compound; symmetry; case; method; remark; result
ordered InSe0.5S0.5; R3m; -; MACE-MPA-0+D3(BJ) (machine-learned potential); -; bulk modulus K 27 GPa
FeB-type TiSi; -; (010) slab, 5.5 Å film; PBEsol; -; workfunction 4.16 eV
ordered W0.6Mo0.4; Fmmm; Nb atom occupying a W lattice site (next to 2 Mo and 6 W), 4.76% Nb; r2SCAN; -; "cell length a 3.164 angstrom; unit cell dimension b 4.478 angstrom; c-axis length 22.37 angstrom; ⟨dNN⟩ (dopant site, 8-fold coordination) 2.756 angstrom; change in average atomic volume 0.294 %"
BaSrZrSnO6; Pmmm; -; PBEsol; -; mean separation ⟨d⟩ between strontium and its 12 closest neighbors 2.905 angstrom
Mg2TiGeO6; R3; -; r2SCANh; -; calculated energy band gap 4.52 eV
MgAl2H8; P-3m1; sheet, 3 layers; HSE06; -; calculated smallest direct gap 6.149 eV
Ge3SiO8; C2/m; Bi substituting for Ge (site 1 of 2), 1 in 9; PBE; doubtful: it includes the strain energy of another functional's geometry; substitution energy E_sub 4.42 eV
AgCuIn4; -; (100) film, about 10 Å thick; PBEsol; -; workfunction 4.04 eV
Ti2InN3; P-3m1; (10-10) slab, 8.0 Å film; PBEsol; -; γ_surf 1.66 J m⁻²
NbW2Mo3; C2/m; (100) slab, 19.0 Å film; MACE-MPA-0 (machine-learned potential); -; γ_surf 3.81 J m⁻²
Ga2Al2GeO8; C2/m; -; WC; -; directional harmonic mean hole mass ⟨1/mh*⟩⁻¹ 2.857 mₑ
Mn2V2O7; C2/m; (010) surface, 4.3 Å film; PET-OMat-S (machine-learned potential); -; γ_surf 0.68 J m⁻²